[GGA-PBE] LiH (P63/mmc): bulk modulus B_0 = 30 GPa [expt.: LiH (Fm-3m): bulk modulus = 31.67 GPa (single crystal, 298 K, natural Li isotopes, adiabatic)]
[GGA-PBE] CrB-type CaSi (Cmcm), at 8 GPa (remark: doubtful): mean carrier speed at the Fermi energy = 3.420 10⁵ m/s
[GGA-PBEsol] MnPtPdNi (Pmmm), shear strain of +1.8% between the [001] and [100] directions: magnetic moment = 1.14 μ_B/atom
[Stillinger-Weber (force field)] CdZnSSe (P3m1), +2.4% biaxial strain in the (0001) plane: E_strain = 11.55 meV per atom, half-trace of the in-plane stress tensor (compression negative) = 3.179 GPa
[GGA-PBE] K3Mo2OBr10 (I4/mmm): maximum spin magnetic moment on a single atom = 1.474 μB
[DFT-LDA] In2Ga2N3Sb (Amm2) (remark: doubtful: it includes the strain energy of another functional's geometry): ΔE_f = 0.14 eV/atom
[GGA-PBEsol] Si2GeC (P1): volume per atom = 15.0 A^3/atom
[GGA-PBE] LiInSeTe (I212121): longest Li–neighbour distance in the first coordination sphere = 2.773 angstrom